Calculated properties

Within ωB97M-V//ωB97X-D3(BJ), gaseous PbI2 (name: lead diiodide) is found to have a Pb 6p character of the added electron's orbital in the geometry-optimised anion of 85 %, an I 5p character of the added electron's orbital in the geometry-optimised anion of 12 % and an rms radius of the anion orbital holding the extra electron after geometry relaxation of 2.2 angstrom.